Simulation summary

| Formula | Space group | Theory | Mean atomic volume [Å³/atom] |
|---|---|---|---|
| tetragonal intermetallic ErMo₂Al₄ | No. 139 | r2SCAN meta-GGA | 17.0 |